When the band of the symmetric C-H stretch of CH2 bonded to C and N (2 modes per cell) at the reacting site after the step O-H* + SiMe3(NEt2) → O-SiMe2(NEt2)* + CH4 on amorphous SiO2 with 4.1 OH per nm² (1.5 nm² cell) is calculated with r2SCAN+rVV10 (remark: such values missed their lab check in r2SCAN+rVV10; one small patch, and a learned potential made the glass; the product may have lower forms), the harmonic wavenumber (intensity-weighted mean) is 3000 cm-1, the anharmonic wavenumber (Morse estimate) is 2870 cm-1 and the harmonic wavenumber with D in place of H is 2184 cm-1.